First-principles data

Task: estimate the HSE06 result for substitutional B on the S site in freestanding 2H-WS2 monolayer.
Answer: most stable charge state for E_F at midgap -1 e, maximum stable defect charge q_max 0.00 e and smallest stable q (signed) -1 e

Task: estimate the rev-vdW-DF2 result for an adatom of H on free-standing monolayer MoS2 (2H) under 2% biaxial tension.
Answer: most stable charge state for E_F at midgap 1 e

Task: estimate the HSE06 result for N adsorbed on free-standing single-layer 2H-MoTe2.
Answer: most stable charge state for E_F at midgap 0.00 e, maximum stable defect charge q_max 1 e and smallest stable q (signed) -1 e

Task: estimate the HSE06 result for interstitial W inside the layer in free-standing monolayer 2H-WSe2.
Answer: most stable charge state for E_F at midgap 0.00 e, maximum stable defect charge q_max 1 e and smallest stable q (signed) -1 e

Task: estimate the HSE06 result for H adatom adjacent to a vacant Mo site in suspended monolayer 2H-MoSe2.
Answer: most stable charge state for E_F at midgap 0.00 e, maximum stable defect charge q_max 1 e and smallest stable q (signed) -1 e